Crystal & System & Theory & Remark & Shortest pseudocubic lattice parameter [Å] & Pseudocubic lattice parameter b$_{pc}$, with a$_{pc}$ ≤ b$_{pc}$ ≤ c$_{pc}$ [Å] & max(a$_{pc}$, b$_{pc}$, c$_{pc}$) [Å] \\
\hline
Hf$_{0.5}$Zr$_{0.5}$O$_{2}$ + 9.38 at.% Sc + 9.38 at.% P (cation basis), orthorhombic Pbca, antipolar & zero pressure, one Hf$_{13}$Zr$_{13}$Sc$_{3}$P$_{3}$O$_{64}$ SQS & r2SCAN & not checked against measurements & 4.991 & 5.102 & 5.246 \\